compound; case; functional; remark; result
clean Ge(001)-(2×1) surface; reaction H2S(g) → SH* + H* (dissociative adsorption) at neighbouring atoms of two dimers in one row (bare Ge and bare Ge), 2.56 nm² slab cell; r2SCAN+rVV10; not checked against measurements; "adsorption energy before reaction (negative if bound) -0.79 eV; reaction energy ΔE, separated reactants → product -1.52 eV"
F/NH-terminated β-Si3N4(0001) (6.0 F/nm², 6.0 NH/nm²); ligand transfer F* + SiCl3(CH3) → Cl* + SiFCl2(CH3), which hands Cl to a top Si atom (originally bonded to 3 N and 1 F), lateral cell area of 1.50 nm²; rev-vdW-DF2//r2SCAN+rVV10; not checked against measurements; "adsorption energy before reaction (negative if bound) -0.35 eV; reaction energy at infinite separation of both reactants and products 0.12 eV; reaction energy with products still adsorbed, relative to the separated reactants -0.25 eV; energy change on desorption of the gaseous product 0.37 eV"